Simulation summary

thermal ALD of TiSi2 on Si-terminated C54-TiSi2(111) from Ti(N(CH3)2)3Cp, then SiH3N(CH3)2, doses: 10 Pa for 2 s then 100 Pa for 10 s, with 5 s purges by a mean-field microkinetic model on RPBE//rev-vdW-DF2 (worse than guessing on published processes) (remark: this model missed its lab check; the model has no sink for the precursor's carbon, so any that stays limits growth; saturation is unsure, as dense layers rebuild the surface; no growth of TiSi2; that may be false, as this functional puts deposition too far uphill) => net Si growth per cycle (200 °C) 0.00 atoms/nm², net Ti growth per cycle (200 °C) 0.00 atoms/nm², net Si growth per cycle (300 °C) 0.00 atoms/nm², net Ti growth per cycle (300 °C) 0.00 atoms/nm², net Si growth per cycle (400 °C) 0.00 atoms/nm², net Ti growth per cycle (400 °C) 0.00 atoms/nm²
hydroxylated monoclinic ZrO2(-111), with 4.5 bridging OH per nm², reaction O-H* + Hf(NMe2)4 → O-Hf(NMe2)3* + HNMe2 (Hf(NMe2)4 = tetrakis(dimethylamido)hafnium) at a full inhibitor layer of bis(dimethylamino)dimethylsilane (bound by SiMe2(NMe2)2 + H* → SiC4H12N* + C2H7N; 2.3 per nm²), 1.33 nm² cell, gas at 10 Pa by transition-state theory on rev-vdW-DF2//r2SCAN+rVV10 (remark: not checked against measurements; from a constrained structure, not a true saddle; the reference layer relaxed to a lower form; with estimated vibrations) => log10 of the rate constant of the reaction from the adsorbed state in s⁻¹ (250 °C) -46.9